ZrPtGe (P6$_{3}$mc, no. 186) was studied in SCAN (remark: doubtful: it includes the strain energy of another functional's geometry), where its energy of formation equals -1.24 eV per atom.
Within optB88-vdW, ReMoS$_{4}$ (Amm2, no. 38) is found to have an energy of formation of -0.81 eV per atom.
As measured, GaS (P63/mmc) has a formation enthalpy of -209.3 kJ/mol (298 K). Within LDA, beta-GaS (P63/mmc) (started as P63/mmc) is found to have an energy of formation of -0.72 eV per atom.
NbW3Ni2Al6 (R3m) was studied in PET-OMat-S (machine-learned potential), where its energy of formation equals -0.29 eV per atom.
Within HSE06, Ti$_{4}$Mn (I4/m, no. 87) is found to have an energy of formation of 0.17 eV per atom.
Within PET-OMat-S (machine-learned potential), TiNiAl2 (P4/mmm) is found to have an energy of formation of -0.55 eV per atom.
Within OFR2, CrMo (Fd$\bar{3}$m, no. 227) is found to have an energy of formation of 0.12 eV per atom.
Within HSE06, ordered Mg$_{0.25}$Hg$_{0.75}$Te (P3m1, no. 156) is found to have an energy of formation of -0.46 eV per atom.
Within r²SCAN, Mg2Cu3As (R-3m) is found to have an energy of formation of -0.17 eV per atom.
Within MS2, CsAuCdSe2 (Cmme) (remark: doubtful: it includes the strain energy of another functional's geometry) is found to have an energy of formation of -0.70 eV per atom.
AuAs (P$\bar{3}$m1, no. 164) was studied in r²SCAN, where its energy of formation equals 0.04 eV per atom.
Within LDA, YSc2AlO6 (R3) (remark: doubtful: it includes the strain energy of another functional's geometry) is found to have an energy of formation of -3.65 eV per atom.
Li$_{2}$BaSnO$_{4}$ (I$\bar{4}$2m, no. 121) was studied in SevenNet-l3i5 (machine-learned potential), where its energy of formation equals -2.02 eV per atom.
InGaAl2SbAs3 (Cm) was studied in WC (remark: doubtful: it includes the strain energy of another functional's geometry), where its energy of formation equals -0.11 eV per atom.
YSc3In2N6 (P2/m) was studied in SevenNet-0+D3(BJ) (machine-learned potential), where its energy of formation equals -1.34 eV per atom.
Within WC, Rb$_{2}$SnF$_{2}$Cl$_{4}$ (C2/m, no. 12) (remark: doubtful: it includes the strain energy of another functional's geometry) is found to have an energy of formation of -1.94 eV per atom.
Within MACE-MPA-0+D3(BJ) (machine-learned potential), RhClI$_{2}$ (C2/m, no. 12) is found to have an energy of formation of -0.71 eV per atom.
TiWN$_{2}$ (Pmm2, no. 25) was studied in SCAN+rVV10, where its energy of formation equals -1.23 eV per atom.
Within HSE06, ordered In$_{0.2}$Al$_{0.8}$Sb (I$\bar{4}$m2, no. 119) is found to have an energy of formation of -0.27 eV per atom.
Within PET-OMAD-S (machine-learned potential), ordered Mg$_{0.5}$Hg$_{0.5}$S$_{0.25}$Se$_{0.25}$Te$_{0.5}$ (Cmm2, no. 35) is found to have an energy of formation of -0.59 eV per atom.
Sc$_{4}$Y$_{3}$N$_{7}$ (R3m, no. 160) was studied in r²SCAN, where its energy of formation equals -2.04 eV per atom.
Within r²SCAN, TlMgAlI$_{2}$Br$_{4}$ (C2, no. 5) is found to have an energy of formation of -1.31 eV per atom.
Within AM05, RhIn (P213) (remark: doubtful: it includes the strain energy of another functional's geometry) is found to have an energy of formation of -0.31 eV per atom.
Within LDA, CoPtH6 (R-3) (remark: doubtful: it includes the strain energy of another functional's geometry) is found to have an energy of formation of 0.03 eV per atom.
ScAl5N6 (P3m1) was studied in r²SCAN, where its energy of formation equals -1.62 eV per atom.
GaNbO4 (I41md) was studied in r2SCAN+rVV10, where its energy of formation equals -2.57 eV per atom.
SrYSi (P4/nmm, no. 129) was studied in MACE-MPA-0 (machine-learned potential), where its energy of formation equals -0.43 eV per atom.
CuPt (P4/nmm) was studied in PET-OMat-S (machine-learned potential), where its energy of formation equals -0.10 eV per atom.
Within AM05, Ba$_{2}$Ca$_{2}$SbTe$_{2}$Cl (I4/mmm, no. 139) is found to have an energy of formation of -1.56 eV per atom.
Within vdW-DF3-opt2, AlGeTe$_{3}$ (P$\bar{3}$1m, no. 162) is found to have an energy of formation of -0.23 eV per atom.
Within MACE-MPA-0 (machine-learned potential), SrPbAlTaO$_{6}$ (F$\bar{4}$3m, no. 216) is found to have an energy of formation of -2.80 eV per atom.
Within RPA@r2SCAN, SrAg$_{2}$Se$_{2}$ (P$\bar{3}$m1, no. 164) is found to have an energy of formation of -1.02 eV per atom.